DFT results

PBEsol predicts that AuAlS2 (C2/c) (+1.5% biaxial strain in the (001) plane) has a volume per atom of 18.8 Å3/atom.
LDA gives Sc$_{2}$SbSe (No. 160) a volume per atom of 21.8 Å3/atom.
LDA gives K2Mg2Si2O7 (P-31m) a volume per atom of 11.0 Å3/atom.
PET-OMat-S+D3(BJ) (machine-learned potential) predicts that F (I4/m) (at 1 GPa) has a volume per atom of 14.9 Å3/atom.
PBEsol gives Cd$_{2}$OSe (No. 62) a volume per atom of 19.9 Å3/atom.
r²SCAN predicts that Ag2InBSe4 (I-4) has a volume per atom of 23.5 Å3/atom.
rVV10 predicts that AuAlSSe (No. 6) has a volume per atom of 24.0 Å3/atom.
PBEsol gives Pt2Mo-type MoNi2 (Immm) a volume per atom of 11.9 Å3/atom.
MACE-MPA-0 (machine-learned potential) gives MgInGaHfO$_{6}$ (No. 146) a volume per atom of 11.6 Å3/atom.
r2SCAN+D3(BJ) predicts that ZnAs$_{2}$Te (No. 160) has a volume per atom of 24.8 Å3/atom.
HISS gives TiNbSi2As2 (P4mm) a volume per atom of 15.5 Å3/atom.
r²SCAN predicts that Ti2Ni3 (C2/m) has a volume per atom of 12.5 Å3/atom.